compound	symmetry	system	method	remark	result
MoP	P-6m2	free-standing 0.8 nm thick (0001) film, 5 atomic layers thick, Mo-terminated top and bottom, top side covered with 5.5 ordered N adatoms per nm², current in the [1-100] direction at 300 K	RPBE on rescaled r²SCAN geometries	not checked against measurements	ballistic conductance per unit width G/W 4.66 G₀/nm; conductance per unit cross-section in the ballistic limit 0.451 ×10¹⁵ S/m²; ballistic conductance per unit area normalised by its bulk value 0.756; (σ/τ)/(σ/τ)_bulk at equal constant τ 0.292
HfOsSi	P-62m	-	r²SCAN + SOC	not checked against measurements; the lattice has imaginary phonons at 295 K in one or more functionals	AFS (sum of spin-up and spin-down) 20.6 Å⁻²; average Fermi velocity 5.37 ×10⁵ m/s; density of states at the Fermi level 0.430 states/(eV atom)
bare CoSi2(111), ending in a Si-Co-Si trilayer	-	HfCl4 adsorbed, 1.10 nm² cell	optB88-vdW//r²SCAN+rVV10	not checked against measurements	molecular adsorption energy (negative if bound) -0.77 eV
third transition state in the aqueous cleavage of the B-O bond of B(OH)2-OSi(OH)3 (a cluster model of borosilicate glass) by H2F3⁻	-	3 further explicit waters, etchant at 1 mol/L, associative path; at this point: B-O breaks	B3LYP-D4/C-PCM	-	B-O bond distance (bond to the leaving group) 1.939 Å; magnitude of the unstable-mode frequency 188 cm-1
NH2/NH-terminated amorphous Si3N4 (4.3 NH2/nm², 4.3 NH/nm²)	-	(cyclopentadienyl)trimethoxohafnium adsorbed on a full inhibitor layer of acetylacetone (enol) (bound by Hacac + NH2* → C5H7O2* + NH3; 3.4 per nm²), surface cell area 1.16 nm²	transition-state theory on rev-vdW-DF2//r²SCAN+rVV10	not checked against measurements; one patch of a glass that a learned potential made; the slab has a lower form; with estimated vibrations	Arrhenius activation energy of molecular desorption at 250 °C 0.67 eV; log10(k_des/s⁻¹) for molecular desorption at 150 °C 10.3; log10(k_des/s⁻¹) for molecular desorption at 250 °C 11.9; log10(k_des/s⁻¹) for molecular desorption at 350 °C 12.9
clean Ru(0001) surface	-	reaction Ru(EtCp)(dmpd) → C14H19Ru* + H* (by C-H scission; Ru(EtCp)(dmpd) = (2,4-dimethylpentadienyl)(ethylcyclopentadienyl)ruthenium) at a full inhibitor layer of butylphosphonic acid (bound by BuPO3H2 → PC4H10O3* + ½ H2; 5.7 per nm²), less one molecule per cell,, 1.57 nm² supercell, gas pressure 10 Pa	transition-state theory on rev-vdW-DF2//r²SCAN+rVV10	not checked against measurements; a higher saddle may lie on the way; a product has no bond to the surface, and might desorb; an unconfirmed saddle; the reference layer relaxed to a lower form; with estimated vibrations	decadic logarithm of the reverse reaction rate constant, k in s⁻¹, at 250 °C -7.5
ligand dissociation step Al(CH3CH(CH2)CH3)2L* → Al(CH3CH(CH2)CH3)L* + CH3CH(CH2)CH3* (L = N,N'-dimethylacetamidinate) on Al/Ni-terminated NiAl(110)	-	Me-amd: N,N'-dimethylacetamidinate	harmonic transition-state theory on r²SCAN+rVV10//rev-vdW-DF2	the same calculation in rev-vdW-DF2 missed its lab check on barriers	lg(k_fwd/s⁻¹) at 200 °C 10.7; lg(k_fwd/s⁻¹) at 300 °C 11.1; lg(k_fwd/s⁻¹) at 400 °C 11.5; base-10 logarithm of the per-site reverse rate constant in s⁻¹ at 300 °C and unit coverages 6.6; log10 of the reaction probability per gas-surface collision at 300 °C 0.0
solid Ti(C7H7)(C5H4Me) (C7H7 has SMILES C1=CC=C[CH-]C=C1)	-	molecular crystal, space group P21/c, 4 formula units per primitive cell, hypothetical packing copied from the Zr analogue	PBE0-D4//rev-vdW-DF2	the same calculation in rev-vdW-DF2 missed its lab check on differences between like compounds	vibrationless sublimation energy Δ_subE at 0 K 89.0 kJ/mol; molar enthalpy of sublimation at T = 298 K 83.3 kJ/mol; change in D4 dispersion energy on sublimation (static, gas minus crystal) 90.4 kJ/mol
O_i in a-In-Ga-Zn-O (In:Ga:Zn = 2:1:1)	-	at a site where it rests at charge 0 as a peroxide ion, with O bonded to Ga at 1.87 Å, In at 2.22 Å, and O bonded to Zn at 2.12 Å, In at 2.13 Å, In at 2.50 Å	DD-PBE0	a learned potential made the glass; not checked against measurements, and a related check on crystals missed; a single hole may be bound too weakly; one site in one model; includes a lasting rearrangement of the glass	trap depth Ec − Et (0/-) 1.06 eV; trap depth Ec − Et (-/2-) 1.69 eV; trap level Et − Ev (0/-) 2.25 eV; trap level Et − Ev (-/2-) 1.63 eV
amorphous ternary oxide containing indium and zinc in a mole ratio of 1 to 1	-	Zn atom (bonded to 4 O; 2.53 Å from the defect) at interstitial H (charge -1; as a hydroxyl; nearest metals Zn at 2.5 Å, Zn at 2.6 Å, Zn at 2.7 Å, In at 2.8 Å and Zn at 3.0 Å)	HSE06 on r²SCAN geometries	such values missed their lab check; a learned potential made the glass; it may ionize in a larger cell; metals trap two of the electrons, and in HSE06 such forms are almost never as stable as charge +1; includes a lasting rearrangement of the glass	zinc-67 quadrupolar coupling C_Q 17.2 MHz
the gas-phase reaction SbMe2 → SbMe + Me	-	-	CCSD(T)//PBE0-D3(BJ)	-	BDE_298 219.4 kJ/mol
clean Ir(111) surface	-	C atom (in C6H18N3Sn; bonded to 3 H and N; one of 6 alike) of reacted Sn(NMe2)4 (split into C6H18N3Sn (on Ir) and C2H6N (on Ir)), adsorbed at a surface density of 0.98 × 10¹⁴ per cm²	r²SCAN ΔSCF on r²SCAN+rVV10 geometries	not checked against measurements; other products may be lower	vacuum-referenced C 1s binding-energy shift (using the adsorbate-free surface work function) relative to C bonded to 3 H and N in gaseous Sn(NMe2)4 -0.12 eV; C 1s initial-state CLS (vs. C bonded to 3 H and N in gas-phase TDMASn, adsorbate-free surface work function added) 2.09 eV; final-state (screening) part of the C 1s shift (relative to C bonded to 3 H and N in gaseous Sn(NMe2)4, after adding the adsorbate-free surface's work function) -2.21 eV